At the r²SCAN molecular dynamics level, the recoil ejection of NH2 from the surface of amorphous Si2N2O with 1.7 NH2, 3.4 OH and 3.4 NH per nm² (whole NH2 group kicked along the outward surface normal, 1 N–Si bond to the surface, group's N atom 0.66 Å below the topmost atom, 1.18 nm² cell, 0 K) (remark: not checked against measurements; a learned potential made the glass) shows an outward kinetic energy left to the NH2 once it has escaped (estimated after a recoil of 5.7 eV) of 0.02 eV, an outward kinetic energy left to the NH2 once it has escaped (estimated after a recoil of 6.014 eV) of 0.38 eV and an outward kinetic energy left to the NH2 once it has escaped (estimated after a recoil of 7.265 eV) of 1.67 eV.